{"compound": "pristine (110) facet of Ta", "system": "ordered monolayer of the phosphonic acid C2H7O3P (R-PO(OH)2 → RPO3H* + ½ H2, R = ethyl), grafting density 3.72 molecules/nm², 2 per simulation cell", "method": "BEEF-vdW on rev-vdW-DF2 geometries", "remark": "this kind of calculation missed its lab check; such changes were mostly too negative", "ΔWF upon coating [eV]": -2.77}
{"compound": "pristine (111) facet of Au", "system": "ordered monolayer of the phosphonic acid C12H24F3O3P (R-PO(OH)2 → RPO3H* + ½ H2, R = 12,12,12-trifluorododecyl), grafting density 3.43 molecules/nm², 1 per simulation cell", "method": "BEEF-vdW on rev-vdW-DF2 geometries", "remark": "this kind of calculation missed its lab check; such changes were mostly too negative; without the herringbone reconstruction", "ΔWF upon coating [eV]": 0.17}
{"compound": "pristine (110) surface of rutile GeO2", "system": "ordered monolayer of the amine C10H6F17N (R-NH2 → RNH2*, R = 1H,1H,2H,2H-perfluorodecyl), grafting density 3.74 molecules/nm², 2 per simulation cell", "method": "r2SCAN+rVV10 on rev-vdW-DF2 geometries", "remark": "this kind of calculation missed its lab check; sensitive to the slab's thickness; such changes were mostly too negative", "work function change upon coating (vacuum level shift, no band bending) [eV]": -1.93}
{"compound": "pristine (111) facet of Ir", "system": "ordered monolayer of the phosphonic acid C6H6F9O3P (R-PO(OH)2 → RPO3H* + ½ H2, R = 1H,1H,2H,2H-perfluorohexyl), grafting density 2.24 molecules/nm², 1 per simulation cell", "method": "BEEF-vdW on rev-vdW-DF2 geometries", "remark": "this kind of calculation missed its lab check; such changes were mostly too negative", "ΔWF upon coating [eV]": -0.76}
{"compound": "pristine (111) facet of Ag", "system": "ordered monolayer of the phosphonic acid C10H6F17O3P (R-PO(OH)2 → RPO3* + H2, R = 1H,1H,2H,2H-perfluorodecyl), grafting density 2.78 molecules/nm², 1 per simulation cell", "method": "r2SCAN+rVV10 on rev-vdW-DF2 geometries", "remark": "this kind of calculation missed its lab check; such changes were mostly too negative", "ΔWF upon coating [eV]": 2.11}
{"compound": "bare rutile TiO2(110)", "system": "ordered monolayer of the thiol C6HF5S (R-SH → RS* + H*, R = pentafluorophenyl, H* on a surface anion), 2.09 molecules per nm², 2 per cell", "method": "r2SCAN+rVV10 on rev-vdW-DF2 geometries", "remark": "this kind of calculation missed its lab check; sensitive to the slab's thickness; such changes were mostly too negative", "work function change upon coating (vacuum level shift, no band bending) [eV]": 0.05}
{"compound": "unpassivated θ-TaN(0001), Ta-terminated", "system": "ordered monolayer of the carboxylic acid C13H26O2 (R-COOH → RCOO* + ½ H2, R = dodecyl), grafting density 4.48 molecules/nm², 1 per simulation cell", "method": "r2SCAN+rVV10 on rev-vdW-DF2 geometries", "remark": "this kind of calculation missed its lab check; such changes were mostly too negative; a carboxylate has bent over, and binds through its carbon too", "ΔWF upon coating [eV]": -2.55}
{"compound": "pristine (111) facet of Pd", "system": "ordered monolayer of the carboxylic acid C7H6O2 (R-COOH → RCOO* + ½ H2, R = phenyl), grafting density 5.09 molecules/nm², 2 per simulation cell", "method": "optB88-vdW on rev-vdW-DF2 geometries", "remark": "this kind of calculation missed its lab check; r2SCAN+rVV10's magnetism here may be an artefact; such changes were mostly too negative; noisy by about 0.05 eV; without spin, though the layer may be magnetic", "ΔWF upon coating [eV]": -1.60}
{"compound": "pristine (10-10) facet of Ru", "system": "ordered monolayer of the amine C12H27N (R-NH2 → RNH2*, R = dodecyl), grafting density 4.36 molecules/nm², 1 per simulation cell", "method": "r2SCAN+rVV10 on rev-vdW-DF2 geometries", "remark": "this kind of calculation missed its lab check; such changes were mostly too negative", "ΔWF upon coating [eV]": -2.91}
{"compound": "clean GaN(10-10) surface", "system": "ordered monolayer of the carboxylic acid C11H5F17O2 (R-COOH → RCOO* + H*, R = 1H,1H,2H,2H-perfluorodecyl, H* on a surface anion), grafting density 3.04 molecules/nm², 1 per simulation cell", "method": "rev-vdW-DF2", "remark": "this kind of calculation missed its lab check; such changes were mostly too negative", "work function change upon coating (vacuum level shift, no band bending) [eV]": 0.10}
{"compound": "clean RuAl(110) surface", "system": "ordered monolayer of the phosphonic acid C4H11O3P (R-PO(OH)2 → RPO3* + H2, R = butyl), grafting density 3.99 molecules/nm², 1 per simulation cell", "method": "BEEF-vdW on rev-vdW-DF2 geometries", "remark": "this kind of calculation missed its lab check; r2SCAN+rVV10's magnetism here may be an artefact; such changes were mostly too negative", "ΔWF upon coating [eV]": -1.18}
{"compound": "pristine (111) facet of Rh", "system": "ordered monolayer of the alkyne C8H6 (R-C≡CH → RCC* + ½ H2, R = phenyl), grafting density 4.02 molecules/nm², 2 per simulation cell", "method": "optB88-vdW on rev-vdW-DF2 geometries", "remark": "this kind of calculation missed its lab check; such changes were mostly too negative; noisy by about 0.05 eV", "ΔWF upon coating [eV]": -1.43}